| crystal | space group | system | functional | remark | result |
|---|---|---|---|---|---|
| one Sn atom on a perfect, vacancy-free 1T-PtSe$_2$ ML sheet (freestanding) | - | - | RPBE on r²SCAN+rVV10 geometries | the same calculation in r2SCAN+rVV10 missed its lab check; may not be converged | E$_{bind}$ at the most favourable binding site, free-atom reference, positive when bound 1.47 eV; relative energy of the permeation transition state (reference: isolated atom) 0.57 eV |
| gaseous pyrazine | - | - | PBE0-D3(BJ)//ωB97X-D3(BJ) | not checked against measurements; more diffuse functions might bind the anion more; the ion is at best metastable | anion vertical electron detachment energy (VEDE) 0.17 eV |
| the gas-phase dissociative ionization e⁻ + SiF(OMe) → SiF + OCH3⁺ (rearranged) + 2 e⁻ | - | - | CCSD(T)//ωB97X-D3(BJ) | not checked against measurements | thermochemical threshold at 0 K 12.17 eV |
| substitutional nitrogen impurity (N_O) in an amorphous oxide of Ga and Zn in the atomic ratio 1:5 | - | parent site O, CN = 4: Ga 1.84 Å, Zn 1.96 Å, Zn 2.06 Å, Zn 2.15 Å, Fermi level: CBM, references: ½N$_2$, ½O$_2$ | HISS | a learned potential made the glass; not checked against measurements, and a related check on crystals missed; one site in one model | ΔE$_f$ (charge +1) 6.92 eV; ΔE$_f$ (charge -1) 3.08 eV |
| rock-salt AlN co-doped with 25 at.% Ca and 25 at.% Zr (cation basis) | - | zero external stress, random alloy modelled by one Al$_{24}$Ca$_{12}$Zr$_{12}$N$_{48}$ SQS | r²SCAN+rVV10 | - | volume per cation site 22.40 Å³ |
| N_O at the 180° domain wall on (010) in polar orthorhombic Hf$_{0.5}$Zr$_{0.5}$O$_2$ (space group Pca2_1) | - | with the tetragonal pattern kept and the polar layers in register, cations ordered in planes that alternate along c, at -2% biaxial strain across the polar axis, charge -1, defect at (0.25, 0.75, 0.25) of the non-polar parent's cell, 3-fold O site, one defect per 53 Å² of wall, wall moving with oxygen staying in its cation tetrahedron | LDA on r²SCAN+rVV10 geometries | not checked against measurements | E$_b$ of the pristine domain wall (same wall area) 0.204 eV |
| wurtzite GaN | P63mc | B on Ga's site next to a vacancy of Ga, net spin 1 μB at charge +2 and 0 μB at charge +1, in a metastable form at charge +1 | HISS | the same atoms are lower as another defect; the spin is unsure; may be a broken-symmetry spin state; such values missed their lab check | relaxation energy in charge state +2, from the equilibrium geometry of charge state +1 0.75 eV; HR factor, q = +2, starting at the q = +1 geometry 18; ħΩ (charge +2, +2/+1 configuration coordinate) 36 meV; relaxation energy in charge state +1, from the equilibrium geometry of charge state +2 0.75 eV; HR factor, q = +1, starting at the q = +2 geometry 18; ħΩ (charge +1, +2/+1 configuration coordinate) 37 meV |
| HNEt2 adsorbed on bare α-Al2O3(0001) | - | intact molecule, surface coverage 0.73 nm^-2 | r²SCAN+rVV10 | - | surface preparation energy (distortion to the adsorption geometry) 0.38 eV; E(adsorbate in adsorbed geometry) − E(relaxed free adsorbate) 0.15 eV; adsorbate-surface interaction energy E$_{int}$ at the adsorbed geometry -2.82 eV; nonlocal dispersion component of E$_{ads}$ -0.39 eV |
| ZnO (P63mc) with Ti on 6.25% of the Zn sites (2.6×10²¹ cm⁻³) | - | periodic array of neutral dopants, at the undoped r2SCAN lattice, no spin-orbit coupling | TASK on r²SCAN geometries | the same calculation in HSE06 missed its lab check; dopant states pin the Fermi level, so the carrier count is an estimate | calculated E$_g$(doped) − E$_g$(undoped), taken between host-like band edges -0.013 eV |
| Aurivillius-phase SrBi2Ta2O9 | Cmc21 | Cd on Bi's site, in the growth that favours it most, with chemical potentials relative to the elements of -1.42 eV for Cd and -1.73 eV for Bi | r²SCAN with HSE06 band edges | not checked against measurements | formation energy (charge -1, Fermi level at VBM) 2.65 eV; formation energy with the Fermi level at midgap 0.77 eV |
| Ti | P63/mmc | S on Ti's site at the I2 stacking fault on (0001) | r2SCAN | this method probably overstates the magnetism | distance between sulfur and its closest atom, for S on the site nearest the fault plane 2.78 angstrom; S nearest-neighbour distance far from the fault plane 2.583 angstrom; relaxation volume far from the fault -7.7 Å³ |
| the 180° domain wall on (21-30) in wurtzite AlN | - | an IDB* with a kink every 2½ cells, whose step moves those kinks, at +1% biaxial strain across the polar axis | PBEsol | not checked against measurements | domain wall formation energy (DWE) 272.4 mJ/m²; Peierls energy barrier for one-step translation of the whole domain wall 163.8 mJ/m²; polarization change from one side of the DW to the other 257.5 μC/cm2 |
| amorphous InGaZnO$_4$ cooled from the melt at 3 K/ps | - | O atom (bonded to 2 In and 2 Ga; to 2 In and 1 Ga without the defect; 2.92 Å from the defect) at interstitial H (charge -1; as H on metal; nearest metals In at 1.8 Å, Ga at 2.7 Å, Zn at 2.9 Å, Ga at 2.9 Å and In at 2.9 Å) | HSE06 on r²SCAN geometries | such values missed their lab check; a learned potential made the glass; usually not the lowest form at this charge; includes a lasting rearrangement of the glass | electric quadrupole coupling constant C_Q of the O-17 nucleus -3.84 MHz |
| tetragonal (P42/nmc) phase of ZrO$_2$ doped with Yb on 18.8% of cation sites, with 4.69% of the O sites vacant for charge compensation | - | zero external stress, random alloy modelled by one Zr$_{26}$Yb$_6$O$_{61}$ SQS | LDA | the same calculation in r2SCAN+rVV10 missed its lab check; the tetragonal cell is distorted, and is tetragonal only on average; nearer to cubic than to tetragonal | mean static relative permittivity at constant strain 31.1; lowest principal clamped static permittivity ε^S 28.2; median principal value of the static relative permittivity tensor, constant strain 29.3; ε$_{max}$^S (static, largest principal value) 35.7 |
| gaseous CH2NHMe | - | name: methylaminomethyl radical | ωB97M-V//ωB97X-D3(BJ) | - | C 2p contribution to the hole orbital after ionisation without geometry relaxation 65 %; N 2p contribution to the hole orbital after ionisation without geometry relaxation 27 %; root-mean-square orbital radius r$_{rms}$ of the electron removed by vertical ionization 1.5 angstrom |
| an O vacancy with added NH near the interface of amorphous HfO2 on amorphous In2O3 | - | 1.0 Å into the amorphous HfO2 from interface 1 | HSE06 | one site in one model; a metastable level; the passivant doesn't stay bonded at the defect; this method missed its lab check | +2/+1 CTL referenced to the VBM of amorphous In$_2$O$_3$ 1.45 eV |
| amorphous In-Ga-Zn-O (In:Ga:Zn = 1:2:1) | - | Ga atom (bonded to 5 O; to 6 O without the defect; 3.99 Å from the defect) at an O vacancy holding one H (charge +1; as H on metal; the missing O was bonded to 3 Ga; nearest metals Ga at 1.9 Å, Ga at 2.3 Å, Ga at 2.3 Å, Zn at 2.5 Å and Ga at 3.4 Å) | LAK on r²SCAN geometries | such values missed their lab check; a learned potential made the glass | ⁷¹Ga QCC (C_Q) 21.6 MHz |
| zinc-blende-type AlN alloyed with Mg and Zr at cation fractions of 8.33% and 8.33%, respectively | - | zero external stress, random alloy modelled by one Al$_{40}$Mg$_4$Zr$_4$N$_{48}$ SQS | r2SCAN | the same calculation in HSE06 missed its lab check | calculated bandgap (counting any defect levels) 2.6 eV |
| reaction MoF$_6$(g) + 7/2 SiH$_3$N(CH$_3$)$_2$(g) → MoSi$_2$(s) + 3/2 SiF$_4$(g) + 7/2 HN(CH$_3$)$_2$(g) + 7/2 H$_2$(g) | - | - | r²SCAN+rVV10//rev-vdW-DF2 | this method missed its lab check, putting depositions too far uphill | ΔE$_{el}$ for the reaction -7.70 eV; free energy change of the reaction at 200 °C, 1 bar of each gas -9.60 eV; free energy change of the reaction at 300 °C, 1 bar of each gas -10.02 eV; free energy change of the reaction at 400 °C, 1 bar of each gas -10.44 eV |
| gas-phase dissociative ionization e⁻ + SiCl2(OEt) → SiCl(OEt)⁺ + Cl + 2 e⁻ | - | - | B2GP-PLYP-D3(BJ)//ωB97X-D3(BJ) | not checked against measurements | thermochemical threshold at 0 K 11.56 eV |
| clean TiN(100) | - | bis(ethylbenzene)molybdenum adsorbed on a full inhibitor layer of aniline (bound by aniline → C6H6N* + ½ H2; 4.5 per nm²), less one molecule per cell,, supercell area of 1.78 nm² | r²SCAN+rVV10 | not checked against measurements; a structure isn't fully relaxed | non-dissociative adsorption energy (negative if bound) -0.82 eV |
| gas-phase reaction AlEt3 → AlHEt2 + C2H4 | - | - | transition-state theory on PBE0-D3(BJ) | not checked against measurements; the saddle lies below the separated products | log10(k∞/s⁻¹) at 200 °C -0.8; log10(k∞/s⁻¹) at 300 °C 1.6; log10(k∞/s⁻¹) at 400 °C 3.3 |
| aqueous cleavage of the Si-O bond of Si(C(CH3)3)(OH)2-OSiH3 (a cluster model of a low-k film or a silane's monolayer) by OH⁻ | - | associative attack at 1 molar etchant, with 3 more water molecules included explicitly | LC-ωPBE-D3(BJ)/SMD//B3LYP-D4 | this method missed its lab check; the change with temperature is unreliable | log10 of the Eyring rate constant per bond (s⁻¹) at 80 °C and 1 M etchant 0.4 |
| amorphous In-Ga-Zn-O (In:Ga:Zn = 4:1:1) | - | Zn atom (bonded to 4 O; 2.48 Å from the defect) at interstitial H (charge -1; as a hydroxyl; nearest metals In at 2.4 Å, Zn at 2.5 Å, In at 2.5 Å, In at 2.8 Å and In at 2.9 Å) | LAK on r²SCAN geometries | such values missed their lab check; a learned potential made the glass; metals trap two of the electrons, and in HSE06 such forms are almost never as stable as charge +1; includes a lasting rearrangement of the glass | zinc-67 quadrupolar coupling C_Q 32.6 MHz |
| Mn–Ta pair (neutral atoms, isolated) | - | lowest-lying state found, taken as positive with the positive pole at Ta | scalar-relativistic r²SCAN | - | electric dipole moment at an internuclear distance of 0.3 Å -0.30 D; electric dipole moment at an internuclear distance of 0.35 Å 0.96 D; electric dipole moment at an internuclear distance of 0.4 Å 0.16 D; electric dipole moment at an internuclear distance of 0.45 Å -2.29 D; electric dipole moment at an internuclear distance of 0.5 Å -1.21 D; electric dipole moment at an internuclear distance of 0.6 Å 0.35 D |
| the aqueous equilibrium [Cu(NH2OH)(H2O)3]⁺ ⇌ [Cu(NH2OH)(OH)] + 2 H2O + H⁺ | - | ligand, in any protonation state: hydroxylamine | DLPNO-CCSD(T)/CBS//B3LYP-D4 plus ωB97M-V/SMD solvation with no outer waters and a literature proton hydration energy | the same calculation in ωB97M-V/SMD missed its lab check; the method's mean absolute error on like measurements is 4.4 log units | pKa (25 °C) 3.3 |
| amorphous Ga-Zn mixed oxide with a molar Ga-to-Zn ratio of 2:1 | - | Zn atom (bonded to 5 O at 1.99 to 2.17 Å), quenched, defect-free, sample ID 2 | HSE06 on r²SCAN geometries | such values missed their lab check; a learned potential made the glass; the sign means little, as η is near 1 | zinc-67 quadrupolar coupling C_Q -15.7 MHz |
| L10 TiAl(101) / 4 atomic planes of hcp Ru(0001) / L10 TiAl(101) junction | - | bottom → top, 2:4:2 in-plane cells, strain ε$_{max}$ = 2.7%, 0° between close-packed rows, aligned leads | PBEsol + Landauer transport | the same calculation in r2SCAN missed its lab check on sharp joins of pure metals; an idealized interface; its magnetic state is unsure | specific resistance (resistance × area) 1.44 fΩ m²; mean electron reflection probability 55.8 %; G/A (Landauer) 0.3883 ×10¹⁵ S/m² |
| gas-phase reaction Sn(C5Me5)2 → Sn(C5Me5) + C5Me5 | - | - | a collision-limit estimate on ωB97M-V//PBE0-D3(BJ) | not checked against measurements | upper bound on log10(k∞/s⁻¹) at 200 °C -5.0; upper bound on log10(k∞/s⁻¹) at 300 °C -0.5; upper bound on log10(k∞/s⁻¹) at 400 °C 2.7 |
| RhCl(PF3)2···HI precursor complex on the gas-phase oxidative-addition pathway to RhHClI(PF3)2 | - | singlet | ωB97X-D3(BJ) | - | I-H internuclear distance for the bond broken in going from reactants to products 1.62 angstrom; Mayer bond order of the I–H bond broken in the reaction 0.94; distance between the Rh and I atoms that become bonded in the reaction 2.65 angstrom; Rh-I Mayer bond order (bond formed by the reaction) 0.53; distance between the Rh and H atoms that become bonded in the reaction 3.14 angstrom; Rh-H Mayer bond order (bond formed by the reaction) 0.00 |
| gas-phase dissociative ionization e⁻ + Bi(vinyl)3 → Bi(vinyl)2 + C2H3⁺ + 2 e⁻ | - | - | r²SCAN-D4//ωB97X-D3(BJ) | not checked against measurements | thermochemical threshold at 0 K 10.88 eV |
| gaseous GaBr3(py) | - | name: tribromo(pyridine)gallium | binary-encounter-Bethe (BEB) theory on Hartree-Fock orbitals with an ωB97M-V threshold | not checked against measurements | maximum total electron ionization cross section σ$_{max}$ 25.4 Å²; energy of the electron-impact ionisation cross-section maximum 70 eV |